{"formula": "TiTaNbC3", "sg": "P-3m1", "case": "P-3m1 order with 0% unlike pairs", "xc": "DFT (PBE)", "remark": "doubtful: it includes the strain energy of another functional's geometry", "energy relative to the P3m1 order [meV/atom]": 10.80}
{"formula": "ZrNbN2", "sg": "R-3m", "xc": "LAK", "remark": "doubtful: it includes the strain energy of another functional's geometry", "energy relative to the P3m1 order [meV/atom]": -20.40}